- C12As4N12BrF31(10-2) slab (P1): r²SCAN+rVV10 γ_surf 0.1 J/m²
- Al3C3N7(10-11) slab (R3): r²SCAN (remark: may be polar) γ_surf 0.7 J/m²
- yttrium gold aluminum oxide Y2AuAlO5 (P-6m2), (11-20) facet: r²SCAN γ_surf 0.9 J/m²
- Rb2GeBr4(11-1) slab (P21/m): r²SCAN γ_surf 0.1 J/m²
- lithium lutetium oxide LiLuO2 (R-3m), (0001) facet, different surface termination: r²SCAN (remark: may be polar) γ_surf 2.3 J/m²
- Ti3Tl2B4 (P-3m1), (0001) surface: r²SCAN γ_surf 0.1 J/m²
- Li2ZnSe2 (P-4m2), (102) surface: r²SCAN+rVV10 γ_surf 0.5 J/m²
- BeMg15Si16As32(110) slab (P-4): r²SCAN γ_surf 0.7 J/m²
- thallium copper protactinium fluoride Tl11CuPa4F32 (Cm), (011) facet: r²SCAN (remark: perhaps lowered by a distortion) γ_surf 0.2 J/m²
- mercury scandium tin sulfide HgSc2SnS6 (I41/amd), (001) facet: r²SCAN+rVV10 γ_surf 0.6 J/m²
- Cs2As3 (Fddd), (113) surface: r²SCAN γ_surf 0.2 J/m²
- lanthanum zirconium nitride LaZr2N3 (P-3m1), (10-12) facet: r²SCAN γ_surf 1.3 J/m²
- Al3VO6 (R-3), (001) surface: r²SCAN+U γ_surf 1.6 J/m²
- In4GaSbAs4 (I-4), (312) surface: r²SCAN γ_surf 0.6 J/m²
- actinium niobium oxide AcNbO4 (I41/a), (112) facet: r²SCAN+rVV10 γ_surf 1.1 J/m²
- calcium scandium oxide Ca2ScO3 (Immm), (112) facet: r²SCAN γ_surf 0.8 J/m²
- NbMo7 intermetallic (P4/mmm), (100) facet: r²SCAN γ_surf 3.0 J/m²
- Ni3Pd4 intermetallic (C2/m), (112) facet: r²SCAN γ_surf 1.6 J/m²
- lithium rhodium oxide LiRh2O4 (P21/c), (001) facet: r²SCAN γ_surf 1.1 J/m²
- LaPd5 intermetallic (P6/mmm), (0001) facet: r²SCAN γ_surf 1.5 J/m²
- sodium strontium bismuth telluride NaSr2BiTe (P4/nmm), (110) facet: r²SCAN+rVV10 γ_surf 0.5 J/m²
- LiAuIn2 (Fm-3m), (311) surface: r²SCAN+rVV10 (remark: perhaps lowered by a distortion) γ_surf 0.5 J/m²
- NbOsSi (Pnma), (110) surface: r²SCAN γ_surf 2.7 J/m²
- MgCd2TeSe2 (Cmc21), (110) surface: r²SCAN+rVV10 γ_surf 0.4 J/m²